* monoclinic Pb2LaBiO6 (C2/m): GGA-PBEsol mean electron mass 0.48 m_e
* monoclinic C2H8FN4O4P (Cc), [001] axis strained by -1.5%, remaining dimensions unchanged: r2SCAN+rVV10 (remark: doubtful) mean electron mass 3.32 m_e
* monoclinic MnAt2 (C2/m): r2SCAN+rVV10 mean electron mass 0.73 m_e
* monoclinic Cs2Hg2S3 (C2/m): GGA-PBEsol mean electron mass 0.22 m_e
* orthorhombic K4Cu2AsSb (Amm2), -3% uniaxial deformation along [100]: LDA mean electron mass 0.24 m_e
* rhombohedral Pb5SSe3Te (R3m): r²SCAN (remark: doubtful) mean electron mass 0.15 m_e
* rhombohedral Ag3VSSe3 (R3m): r²SCAN (remark: doubtful) mean electron mass 3.80 m_e
* rhombohedral Al7NP6 (R3m): r²SCAN mean electron mass 0.35 m_e